Simulation summary

With r²SCAN, we obtain for an interstitial F atom in Cu (space group No. 225) (another low site, F next to 4 Cu, 1.55 Å from the nearest ideal Cu site) a d_min(F-Cu) of 1.93 Å.